Simulation summary

We ran transition-state theory on r²SCAN-D4//PBE0-D3(BJ) on the gas-phase reaction LuEt3 → LuHEt2 + C2H4 (remark: not checked against measurements; the saddle lies below the separated products) and found that its log10(k∞/s⁻¹) at 200 °C is 4.3, its log10(k∞/s⁻¹) at 300 °C is 5.8 and its log10(k∞/s⁻¹) at 400 °C is 6.9.
When the gas-phase reaction SnCl3(OMe) → SnHCl3 + HCHO is calculated with transition-state theory on ωB97M(2)//PBE0-D3(BJ) (remark: not checked against measurements), the log10(k∞/s⁻¹) at 200 °C is -13.2, the log10(k∞/s⁻¹) at 300 °C is -8.5 and the log10(k∞/s⁻¹) at 400 °C is -5.3.
We ran transition-state theory on CCSD(T)//PBE0-D3(BJ) on the gas-phase reaction Ta(nPr)Cl4 → TaHCl4 + propene (remark: not checked against measurements; the saddle lies below the separated products) and found that its log10(k∞/s⁻¹) at 200 °C is 2.8, its log10(k∞/s⁻¹) at 300 °C is 4.7 and its log10(k∞/s⁻¹) at 400 °C is 6.0.
We ran transition-state theory on r²SCAN-D4//PBE0-D3(BJ) on the gas-phase reaction Zr(vinyl)(OMe)3 → ZrH(OMe)3 + C2H2 (remark: not checked against measurements; the saddle lies below the separated products) and found that its log10(k∞/s⁻¹) at 200 °C is -8.0, its log10(k∞/s⁻¹) at 300 °C is -4.2 and its log10(k∞/s⁻¹) at 400 °C is -1.6.
When the gas-phase reaction TiCl3(O2CH) → TiHCl3 + CO2 is calculated with transition-state theory on CCSD(T)//PBE0-D3(BJ) (remark: not checked against measurements), the log10(k∞/s⁻¹) at 200 °C is -4.4, the log10(k∞/s⁻¹) at 300 °C is -1.3 and the log10(k∞/s⁻¹) at 400 °C is 0.9.
We ran transition-state theory on PBE0-D3(BJ) on the gas-phase reaction InH2(NEtMe) → InH + HNEtMe (remark: not checked against measurements) and found that its log10(k∞/s⁻¹) at 200 °C is -7.0, its log10(k∞/s⁻¹) at 300 °C is -3.4 and its log10(k∞/s⁻¹) at 400 °C is -0.9.
When the gas-phase reaction AlH2Et → AlH3 + C2H4 is calculated with transition-state theory on r²SCAN-D4//PBE0-D3(BJ) (remark: not checked against measurements; the saddle lies below the separated products), the log10(k∞/s⁻¹) at 200 °C is 1.0, the log10(k∞/s⁻¹) at 300 °C is 3.0 and the log10(k∞/s⁻¹) at 400 °C is 4.4.
When the gas-phase reaction TeHPh → Te + C6H6 is calculated with transition-state theory on r²SCAN-D4//PBE0-D3(BJ) (remark: not checked against measurements; the products need a change of spin), the log10(k∞/s⁻¹) at 200 °C is -0.5, the log10(k∞/s⁻¹) at 300 °C is 1.8 and the log10(k∞/s⁻¹) at 400 °C is 3.5.
When the gas-phase reaction SiH2(NEt2)2 → SiH2(NHEt)(NEt2) + C2H4 is calculated with transition-state theory on CCSD(T)//PBE0-D3(BJ) (remark: not checked against measurements), the log10(k∞/s⁻¹) at 200 °C is -19.0, the log10(k∞/s⁻¹) at 300 °C is -13.4 and the log10(k∞/s⁻¹) at 400 °C is -9.4.
When the gas-phase reaction Ti(iPr)(OMe)3 → TiH(OMe)3 + propene is calculated with transition-state theory on ωB97M-V//PBE0-D3(BJ) (remark: not checked against measurements), the log10(k∞/s⁻¹) at 200 °C is -4.1, the log10(k∞/s⁻¹) at 300 °C is -1.1 and the log10(k∞/s⁻¹) at 400 °C is 1.1.
When the gas-phase reaction SiMe3(OiPr) → SiHMe3 + Me2CO is calculated with transition-state theory on ωB97M(2)//PBE0-D3(BJ) (remark: not checked against measurements), the log10(k∞/s⁻¹) at 200 °C is -19.8, the log10(k∞/s⁻¹) at 300 °C is -14.1 and the log10(k∞/s⁻¹) at 400 °C is -10.0.
We ran transition-state theory on ωB97M-V//PBE0-D3(BJ) on the gas-phase reaction Li(OEt) → LiH + MeCHO (remark: not checked against measurements; the saddle lies below the separated products) and found that its log10(k∞/s⁻¹) at 200 °C is -4.6, its log10(k∞/s⁻¹) at 300 °C is -0.8 and its log10(k∞/s⁻¹) at 400 °C is 2.0.